We ran PBEsol on HSE06 geometries on the Y_{Hf}-Y_{Hf} complex in baddeleyite-type hafnium(IV) oxide (charge -1, spin 1/2, about C1 symmetry) (remark: a lower, rearranged state exists) and found that its net spin magnetization summed over all Hf sites is -0.03 electrons, its net spin magnetization summed over all O sites is 1.04 electrons and its net spin magnetization summed over all Y sites is -0.01 electrons. When an ordered monolayer of the alkyne C14H26 (R-C≡CH → RCC* + ½ H2, R = dodecyl) on bare Au(111) (4.58 molecules per nm², 1 per cell) is calculated with optB88-vdW on rev-vdW-DF2 geometries (remark: not checked against measurements; without the herringbone reconstruction), the SAM formation energy per molecule vs the unfunctionalized surface and gas-phase precursor (negative if exothermic) is -1.09 eV. We ran HSE on the Al_{Zr}-Ga_{Zr} complex in monoclinic zirconium(IV) oxide (in its lowest form at each charge) (remark: not checked against measurements) and found that its ΔEf (q = -2, EF = E_VBM) at a hydrostatic volume change ΔV/V0 = -1.5% is -74 meV, its ΔEf (q = -2, EF = E_VBM) at a hydrostatic volume change ΔV/V0 = +1.5% is 103 meV, its formation energy at -2% (001) biaxial strain relative to the unstrained crystal, charge state -2, Fermi level at the valence band maximum is -380 meV, its formation energy at +2% (001) biaxial strain relative to the unstrained crystal, charge state -2, Fermi level at the valence band maximum is 270 meV, its change in defect formation energy at -1% strain under uniaxial stress along [100], charge state -2, Fermi level at the VBM is 24 meV and its change in defect formation energy at +1% strain under uniaxial stress along [100], charge state -2, Fermi level at the VBM is -16 meV. When the band of the bend of CH bonded to three Si (mixed with the antisymmetric Si-C stretch of CH bonded to three Si; 4 modes per cell) at the reacting site before the step H* + H* → H2(g) (at two neighbouring atoms of a step's edge (C-H and C-H); with very narrow terraces) on H/4H-SiC(0001) with bilayer steps (2.6 nm² cell) is calculated with r²SCAN+rVV10, the ω_harm (lowest mode of the band) is 947 cm⁻¹, the harmonic wavenumber of the highest mode in the band is 983 cm⁻¹, the harmonic wavenumber ν̃ probed by a surface-normal electric field is 983 cm⁻¹ and the harmonic wavenumber for an electric field parallel to the surface is 955 cm⁻¹. We ran r²SCAN on the Cu_Ni substitutional defect at the coincidence interface of NiSi₂(111) terminated by Si and TiN(111) terminated by N (substituting for Ni 2.4 Å from the interface plane, one solute atom per 0.88 nm², matched at 7:12 surface cells, rotated by 10.9°, TiN strained by -2.8% and -2.8%) (remark: not checked against measurements; an idealized interface, with no sites tried inside the TiN) and found that its solute segregation energy, referenced to a substitutional site in bulk NiSi₂ (negative values favour segregation) is -0.61 eV. When a Cl atom (in ClGa; bonded to Ga; accepting an H bond from O) of the adsorbed product of the step O-GaCl2* + H → O-GaCl* + HCl (earlier: GaCl3 monomer binds at O-H and loses Cl as HCl) on α-cristobalite SiO₂(101) slab with single (Q3) silanols at a coverage of 4.9 nm⁻² (coverage 0.61 per nm²) is calculated with r²SCAN+rVV10 (remark: the product may have lower forms), the interatomic distance between bonded Cl and Ga atoms is 2.20 Å, the accepted H-bond length (H···acceptor, O donor) is 2.19 Å and the vertical distance above the highest heavy atom of the adsorbate-free surface is 1.9 Å. We ran rev-vdW-DF2 on an ordered monolayer of the carboxylic acid C12H24O2 (R-COOH → RCOO* + H*, R = undecyl, H* on a surface anion) on bare α-Al₂O₃(0001) slab (remark: not checked against measurements; a small difference, which magnifies errors) and found that its incremental reaction energy per added molecule (2.56 → 3.41 nm⁻², negative if exothermic) is -3.3 eV. We ran ωB97M-V/SMD//B3LYP-D4 on the Ge-Ge bond oxidation of Ge(OH)₃-GeH₃ (germanium cluster model) by H₂O₂ with HCl in aqueous solution (3 further explicit waters, etchant at 1 mol/L, its parts already together, an alternative to the lowest path found, multistep oxidation) (remark: this method missed its lab check; ωB97M-V's barriers for Ge and SiGe are far above those from measured etch rates) and found that its Gibbs energy of activation at 25 °C taken as the largest increase from the reactants or any preceding minimum is 111.8 kJ mol⁻¹. We ran HSE on Co on Y's site in cubic Y2O3 (space group Ia-3) (in its lowest form at each charge) (remark: the supercell may bias an open shell's anisotropy; not checked against measurements) and found that its (0/-1) charge transition level above the VBM at -1.5% hydrostatic volume change is 2.208 eV, its (0/-1) charge transition level above the VBM at +1.5% hydrostatic volume change is 2.018 eV, its defect level (0/-1) above Ev with -2% biaxial strain in the (001) plane, in the energetically preferred orientation is 2.231 eV, its defect level (0/-1) above Ev with +2% biaxial strain in the (001) plane, in the energetically preferred orientation is 1.956 eV, its CTL (0/-1) from the valence band edge at -1% strain, [110] uniaxial loading, most favourable orientation is 2.142 eV and its CTL (0/-1) from the valence band edge at +1% strain, [110] uniaxial loading, most favourable orientation is 2.086 eV. When the band of the rock of CH2 bonded to O and Ru (mixed with the twist of CH2 bonded to O and Ru; one mode per cell) at the reacting site after the step OMe* → H2C=O* + H* (earlier: OMe is adsorbed alone) on clean Ru(0001) (1.0 nm² cell) is calculated with r²SCAN+rVV10 (remark: the product may have lower forms), the relative weight of the specified vibration in the band is 64 %. When a surface Ti atom (bonded to 5 O, and to N of the adsorbate; 0.7 Å below the adsorbate-free surface's top heavy atom) beside intact adsorbed benzotriazole on pristine anatase TiO₂(101) (coverage 0.86 per nm²) is calculated with PBEsol ΔSCF on r²SCAN+rVV10 geometries (remark: its lab check passed, but had no case like this; its calibration, in a metal, may not carry over; less sure, as electrons probably drifted into a level that the hole pulls down; less sure for a transition metal in a compound), the Ti 2p3/2 core ionization energy (relative to the vacuum level of the surface with no adsorbate, calibrated using one experimental peak) is 462.98 eV. We ran transition-state theory on r²SCAN+rVV10 on the reaction Si-O + CH3OH → Si-OCH3 + H-O of one molecule with one Si-O bond in non-crystalline HfSiO₄ (at one 1.6 Å bond picked for a low transition state, with the attacked Si bonded to 4 O, and the leaving O to 1 Si and 1 Hf at an angle of 151° to the bond) (remark: not checked against measurements; a learned potential made the glass; other bonds change too; the search is unsure in glasses with a metal; includes the molecule's move from another atom, where it may react more easily; the attacked bond doesn't fully break; no tunnelling or back reaction) and found that its log₁₀ k (k in s⁻¹, from the reactant complex, 400 °C) is 3.2 and its log₁₀ k (k in s⁻¹, from the reactant complex, 900 °C) is 7.4. When the reaction MoBr4* → MoBr3* + Br* on Mo(110) precovered with 10.7 O per nm² (1.12 nm² cell) is calculated with RPBE//rev-vdW-DF2 (remark: a bond is so stretched that an adsorbate may be little more than its pieces; the layer rearranges into a higher form than its reference, and a lower one may exist; it may split as it lands; the layer has a lower arrangement that the search missed), the activation energy from the adsorbed reactant is 0.06 eV. We ran r²SCAN on an O atom (bonded to 3 Ga; 2.74 Å from the defect) at an O vacancy with one H 2.4 Å away (charge -1; as H on metal; the missing O was bonded to 4 Ga; the metals nearest to the vacant site are Ga at 1.2 Å, Ga at 1.5 Å, Ga at 3.2 Å, Ga at 3.4 Å and Ga at 3.4 Å) in amorphous Ga₂O₃ (a-Ga₂O₃) (remark: such values missed their lab check; a learned potential made the glass; metals trap two of the electrons) and found that its ¹⁷O quadrupole coupling constant (C_Q) is 5.48 MHz and its η (EFG) is 0.79. When SiHCl₃* → SiHCl₂* + Cl* on O-precovered, Si-terminated tetragonal WSi₂(112) (12.9 O/nm²) (1.24 nm² cell) is calculated with r²SCAN+rVV10//rev-vdW-DF2 (remark: not checked against measurements; the surface itself rearranges; may include a further rebuilding of the surface), the ΔE of reaction with adsorbates at infinite separation is -0.50 eV. We ran r²SCAN+rVV10//rev-vdW-DF2 on atomic H on Rh (111) pre-dosed with Me-amd at 2.5 nm⁻² (1.57 nm² cell, Me-amd: N,N'-dimethylacetamidinate) (remark: the same calculation in rev-vdW-DF2 missed its lab check on clean surfaces; the slab's lower magnetic state isn't used) and found that its E_form (ref. H₂(g)) is -0.62 eV. We ran HSE on N on O's site in ZrSiO4 (space group I41/amd) (net spin 1 μB at charge +2 and 0 μB at charge +1, in a metastable form at charge +2) (remark: one charge is never the lowest (negative U); the same atoms are lower as another defect) and found that its ΔQ in the one-dimensional configuration coordinate diagram (+2/+1) is 2.06 amu^½ Å and its largest shift in atomic position between the relaxed +2 and +1 charge states is 0.20 Å. We ran r²SCAN+rVV10 on the reaction Si-H* + SiH(NMe2)3 → Si-NMe2* + SiH2(NMe2)2 (ligand's swap with surface hydrogen) on hydrogen-passivated Si(100)-2×1 surface with one H bonded to each dimer Si atom (1.18 nm² cell) and found that its ΔZPE (adsorbed reactants → transition state) is 0.02 eV, its ZPE(TS) − ZPE(separated reactants) is 0.03 eV, its vibrational zero-point contribution to the adsorption energy ΔE_ads in the pre-reaction complex is 0.01 eV and its ΔZPVE from isolated reactants to isolated products is 0.01 eV. When an O vacancy in the near-interface region of SiO₂ on strained Si₀.₅Ge₀.₅(001) (matched to Si) (0.9 Å into the Si0.5Ge0.5 from interface 1, total charge 0, reaction: Si-Si + HF → Si-F + H-Si) is calculated with r²SCAN+rVV10 (remark: one path at one site in one model; the reactants have a lower arrangement; not checked against measurements), the ETS − EIS is 0.75 eV and the reaction energy is -1.65 eV.